Computed values

Calculations on Si substituting for Al (site 2 of 2) in Al<sub>2</sub>O<sub>8</sub>SnZn<sub>3</sub> in Cm, No. 8 (1 of 4 replaced) with DFT (r2SCAN) yield a substitution energy of 2.85 eV.
With DFT-PBEsol, we obtain for Si substituting for N (next to 4 In, 1 Sc and 1 Y) in InN<sub>3</sub>ScY in I4mm, No. 107 (1 of 15 replaced) a substitution energy of 4.06 eV.
With DFT (LDA), we obtain for Mg substituting for Sb in Ge<sub>2</sub>SbScTe<sub>5</sub> in P3m1, No. 156 (1 of 4 replaced) (remark: doubtful: it includes the strain energy of another functional's geometry) a substitution energy of -1.25 eV.
With SevenNet-0 (machine-learned potential), we obtain for Br substituting for S (next to 3 Ta) in MoS<sub>4</sub>Ta in P-6m2, No. 187 (1 of 16 replaced) (remark: doubtful: it includes the strain energy of another functional's geometry) a substitution energy of 0.06 eV.
With DFT-PBEsol, we obtain for S substituting for As (site 4 of 5) in Al<sub>2</sub>As<sub>5</sub>B<sub>3</sub> in Cm, No. 8 (1 of 15 replaced) a substitution energy of 0.92 eV.
With PET-OMAD-S+D3(BJ) (machine-learned potential), we obtain for As substituting for Se (site 1 of 2) in SSeSn in P3m1, No. 156 (1 of 8 replaced) a substitution energy of 1.47 eV.
With PET-OMat-S (machine-learned potential), we obtain for Pd substituting for Pt in PtAl2 in I4/mmm (under +1% of biaxial strain in the (001) plane, 1 in 8) a substitution energy of 0.80 eV.
Calculations on Pt substituting for Ir in CoIr<sub>2</sub>PdSi<sub>8</sub> in Cmmm, No. 65 (1 of 4 replaced) with AM05 (remark: doubtful: it includes the strain energy of another functional's geometry) yield a substitution energy of 0.01 eV.
Calculations on a bismuth dopant on a molybdenum site (Bi_Mo) (site 1 of 4) in ordered MoS0.25Se0.25Te1.5 in Pm (1 in 8) with rev-vdW-DF2 (remark: doubtful) yield a substitution energy of 3.23 eV.
With AM05, we obtain for Sb substituting for Ge (site 3 of 4) in Ge<sub>2</sub>Si in P-1, No. 2 (1 of 16 replaced) (remark: doubtful) a substitution energy of 0.77 eV.
Calculations on Ba substituting for Sr in SrGe2 in P-3m1 (1 in 9) with DFT (r2SCAN) (remark: doubtful: it includes the strain energy of another functional's geometry) yield a substitution energy of 0.10 eV.
Calculations on Bi substituting for Te in Sn2S2SeTe in P3m1 (under -0.75% of biaxial strain in the (0001) plane (on the ordered crystal's own axes), 1 in 4) with r²SCAN+rVV10 (remark: doubtful: it includes the strain energy of another functional's geometry) yield a substitution energy of 0.16 eV.
With PET-OMat-S (machine-learned potential), we obtain for W substituting for Ti in vacancy-ordered double perovskite Rb2TiCl6 in Fm-3m (1 in 4) a substitution energy of 3.82 eV.
With WC, we obtain for I substituting for Br (site 1 of 2) in BrClLi<sub>2</sub> in Imma, No. 74 (1 of 8 replaced) (remark: doubtful: it includes the strain energy of another functional's geometry) a substitution energy of 0.85 eV.
Calculations on Ti substituting for In in InRu in Pm-3m (1 in 16) with PET-OMat-S (machine-learned potential) yield a substitution energy of -1.98 eV.
Calculations on Pb substituting for Ga in GaInO<sub>3</sub> in R32, No. 155 (1 of 8 replaced) with DFT-PBEsol yield a substitution energy of 3.14 eV.
With PBE+D3, we obtain for Ga substituting for Si (site 4 of 5) in GeN<sub>8</sub>Si<sub>5</sub> in Pm, No. 6 (1 of 10 replaced) (remark: doubtful: it includes the strain energy of another functional's geometry) a substitution energy of 3.84 eV.
Calculations on Ni substituting for Ag (site 2 of 4) in AgAlTe<sub>2</sub> in Pm, No. 6 (1 of 8 replaced) with DFT-PBEsol yield a substitution energy of -0.59 eV.
Calculations on S substituting for Se in a sheet of HfSeTe (1 of 12 replaced) with BLYP (remark: doubtful: it includes the strain energy of another functional's geometry) yield a substitution energy of -0.37 eV.
With DFT-PBEsol, we obtain for Cu substituting for Mg in cubic GeMg<sub>2</sub> (1 of 32 replaced) (remark: doubtful) a substitution energy of 1.10 eV.
With DFT (r2SCAN), we obtain for Cd substituting for Ga (site 3 of 5) in AlAs<sub>4</sub>Ga<sub>5</sub>Sb<sub>2</sub> in P1, No. 1 (1 of 10 replaced) (remark: doubtful) a substitution energy of 1.05 eV.
With PET-OMAD-S (machine-learned potential), we obtain for Hf substituting for Na in NaO<sub>4</sub>Pd<sub>3</sub> in Pm-3n, No. 223 (1 of 4 replaced) a substitution energy of -6.00 eV.
Calculations on Bi substituting for Te (6-fold site) in GeSeSn<sub>2</sub>Te<sub>2</sub> in P3m1, No. 156 (1 of 8 replaced) with PET-OMAD-S (machine-learned potential) yield a substitution energy of 0.89 eV.
With DFT (r2SCAN), we obtain for Zn substituting for Hg in LiAc4HgGe2 in R-3m (1 in 4) a substitution energy of 0.42 eV.
Calculations on Al substituting for Ga in GaP in I-4m2 (under +2.4% of biaxial strain in the (001) plane, 1 in 16) with PBEsol+D3 (remark: doubtful: it includes the strain energy of another functional's geometry) yield a substitution energy of -0.35 eV.
Calculations on Al at the Cd position (AlCd) in perovskite cesium cadmium fluoride (1 in 7) with MACE-MPA-0 (machine-learned potential) yield a substitution energy of -4.37 eV.
With PBE+D3(BJ), we obtain for Ga substituting for Si in GeSi in R-3m, No. 166 (1 of 14 replaced) (remark: doubtful: it includes the strain energy of another functional's geometry) a substitution energy of 0.45 eV.
Calculations on P substituting for S (next to 4 Hf and 1 Zr) in HfZrGe2S2 in P4mm (1 in 8) with DFT-PBE yield a substitution energy of 0.61 eV.
Calculations on Hg substituting for Li (site 2 of 2) in Li2ZrTeO6 in R3 (1 in 8) with r²SCAN+rVV10 (remark: doubtful: it includes the strain energy of another functional's geometry) yield a substitution energy of 6.00 eV.
With DFT-PBEsol, we obtain for I substituting for Se in PdSe<sub>2</sub> in Pa-3, No. 205 (1 of 16 replaced) a substitution energy of 0.49 eV.
Calculations on Li substituting for Mg in CdMgTe<sub>2</sub> in P-4m2, No. 115 (1 of 8 replaced) with PET-OMat-S (machine-learned potential) yield a substitution energy of 0.33 eV.
With vdW-DF-cx, we obtain for C substituting for N (next to 3 Ga and 1 Sc) in Ga<sub>2</sub>N<sub>3</sub>Sc in P6<sub>3</sub>mc, No. 186 (1 of 24 replaced) (remark: doubtful: it includes the strain energy of another functional's geometry) a substitution energy of 3.65 eV.